Calculated properties

Task: estimate the r2SCAN+rVV10 result for a surface O atom (bonded to H and Si, and to Ru of the adsorbate; level with the adsorbate-free surface's top heavy atom) beside the adsorbed product of the step O-H* + RuCp2 → O-Ru(C5H5)* + CpH on α-cristobalite SiO2(101) with 4.9 single silanols per nm² (coverage 0.61 per nm²) (remark: the product may have lower forms).
Answer: bonded O–H distance 0.96 angstrom, bonded O–Si distance 1.66 angstrom and d(O–Ru_ads) 2.30 angstrom

Task: estimate the r2SCAN+rVV10 result for a surface O atom (bonded to H and 2 Al; donating an H bond to O; 2.5 Å below the adsorbate-free surface's top heavy atom) beside intact adsorbed TiBr4 on a-Al2O3 with OH coverage of 7.2 nm⁻² (coverage = 0.90/nm2) (remark: one small patch, and a learned potential made the glass; the surface is metastable, as it has a lower form; partly dissociated, with a bond stretched by over 18%; a bond of the surface opens).
Answer: bonded O–H distance 1.01 angstrom, bonded O–Al distance 1.79 angstrom and H-bond distance between its own H and the accepting O atom 1.62 angstrom